compound & space group & case & method & remark & result \\
\hline
Co$_{3}$NiAl$_{3}$ & No. 160 & - & DFT (PBEsol) & - & net magnetic moment 0.4 μB per atom \\
chalcopyrite CuGaSe$_{2}$ & - & Si$_\text{Ga}$, site fraction 1/8 & r2SCAN meta-GGA & - & lattice constant a 5.619 Å; lattice constant c 11.12 Å; mean distance from the doped site to its 4 nearest neighbours 2.452 Å; change in volume per atom 0.500 % \\
(11-20) MgCd$_{2}$HgTe$_{4}$ surface & No. 160 & 6.9-Å-thick slab & HSE06 hybrid DFT & - & computed smallest direct gap 2.153 eV \\
(100) LaZrNbN$_{3}$ surface & No. 11 & 11.2-Å-thick slab & HSE06 hybrid DFT & - & work function 3.0 eV \\
MgSn$_{3}$O$_{4}$ & - & neutral V$_\text{Mg}$ in a sheet, 32-atom supercell & LAK & - & net spin moment of the cell 2 μB; largest spin moment on one atom 0.379 μB \\
Co$_{2}$Au$_{10}$In$_{3}$Sn & No. 8 & - & HSE06 hybrid DFT & - & computed band gap 0.0 eV \\
CaY3Zr2N6 & C2/m & (100) surface, 14.2 Å film & HSE12s & - & density of states within about 0.2 eV of the Fermi level 0.106 states/eV per atom \\
LiMnIrO$_{6}$ & No. 149 & - & r2SCAN+rVV10 & doubtful: the run may have ended in a false, metastable or unconverged electronic or spin state & density of states within about 0.2 eV of the Fermi level 0.505 states/eV per atom; spin polarisation near the Fermi level 67.20 %; largest spin moment on one atom 2.526 μB \\
Pt$_{3}$Ni & No. 47 & - & WC & - & density of states within about 0.2 eV of the Fermi level 1.804 states/eV per atom; mean Fermi velocity 2.699 10⁵ m/s; spin polarisation near the Fermi level -24.42 %; largest spin moment on one atom 0.644 μB \\
Mg2NbPd3 & P4/mmm & - & OFR2 & doubtful: it includes the strain energy of another functional's geometry & formation energy -0.5 eV per atom \\
Mg$_{2}$Si$_{2}$PAs$_{3}$ & No. 1 & - & B1WC & - & computed band gap 1.9 eV \\
monoclinic LaTaO$_{4}$ & - & Pb$_\text{Ta}$, 12.5% Pb substitution & r2SCAN+rVV10 & - & net spin moment of the cell 1 μB; largest spin moment on one atom 0.439 μB \\
(110) HfPdZn$_{2}$ surface & No. 216 & 8.9-Å-thick slab & MS-PBEl & - & work function 4.2 eV \\
A15 Mo$_{3}$Sn & - & Ta$_\text{Mo}$, site fraction 1/24 & r2SCAN meta-GGA & - & density of states within about 0.4 eV of the Fermi level 0.544 states/eV per atom \\
ZrTiSnS$_{6}$ & - & two-dimensional crystal & HSEsol & - & computed widest gap near the Fermi level 1.335 eV; computed gap between filled and empty levels 1.335 eV \\
SrAu$_{6}$Ga$_{4}$ & No. 187 & Cd$_\text{Ga}$ (9-fold site), site fraction 1/12 & MACE-MPA-0 (machine-learned potential) & - & substitution energy 0.3 eV \\